| Crystal | Symmetry | expt. | Method | Result |
|---|---|---|---|---|
| Ho2PSe | Pmmn | - | DFT (r2SCAN) | density 8.00 g/cm³; energy above competing phases -10 meV/atom; states at Fermi level 0.26 per eV per atom |
| monoclinic Zn11PdLa | C2/m, No. 12 | - | DFT (r2SCAN) | density 7.76 g/cm³; energy above competing phases 40 meV/atom; cohesive energy 2.14 eV/atom; states at Fermi level 0.32 per eV per atom |
| hexagonal Pd5Sr | P6/mmm, No. 191 | density = 9.266 g/cm³ (Cu5Ca type) | DFT (r2SCAN) | density 9.24 g/cm³; energy above competing phases -12 meV/atom; cohesive energy 4.10 eV/atom; states at Fermi level 0.87 per eV per atom |
| triclinic Nb5Ta4Ti2 | P-1, No. 2 | - | DFT (r2SCAN) | density 10.86 g/cm³; energy above competing phases 24 meV/atom; cohesive energy 6.65 eV/atom; states at Fermi level 1.36 per eV per atom |